Simulation summary

Within r2SCAN meta-GGA, the neutral V_Lu defect in L21 LuAu2In (32-atom supercell) is found to have a density of states within about 0.4 eV of the Fermi energy of 0.380 states/eV per atom.